formula & symmetry & theory & remark & formation energy [eV/atom] \\
\hline
TiBi$_{2}$AlO$_{6}$ & #146 & rev-vdW-DF2 & doubtful: it includes the strain energy of another functional's geometry & -2.26 \\
In$_{2}$Al$_{5}$P$_{5}$N$_{2}$ & #160 & DFT-r2SCAN & - & -0.53 \\
NiPtSn8 & C222 & DFT-PBEsol & - & -0.25 \\
LiVRhTl & #216 & PET-OMat-S+D3(BJ) (machine-learned potential) & - & -0.05 \\
TlNiInF6 & P312 & SCAN+rVV10 & - & -2.44 \\
Sr4Ca2SnGeSe8 & C2/m & DFT-r2SCAN & - & -1.79 \\
RbMgP & #129 & DFT-HSE06 & - & -0.70 \\
La$_{4}$AgPdSn$_{8}$ & #8 & SOGGA & doubtful: it includes the strain energy of another functional's geometry & -0.73 \\
NbWRe$_{2}$Te$_{8}$ & #25 & rev-vdW-DF2 & - & -0.06 \\
Fe3Si2 & R-3m & MACE-MPA-0 (machine-learned potential) & - & -0.26 \\
RuRhNiCo & #35 & DFT-HSE06 & doubtful: the cell isn't fully relaxed & 0.05 \\
C$_{2}$HgN$_{2}$Se$_{2}$ & #64 & r²SCAN+D3(BJ) & - & 0.63 \\